{"compound": "Rh5La2B4 (010) surface", "space_group": "Fmmm", "method": "PET-MAD, on structures that it relaxed and DFT didn't", "remark": "on (010), next to B and La", "MLIP activation barrier E_a for dissociation of adsorbed N2 at MLIP-optimized geometries [eV]": 0.25, "N2 dissociation final-state energy E_FS (adjacent fragments, ML potential energies and geometries) [eV]": -3.50}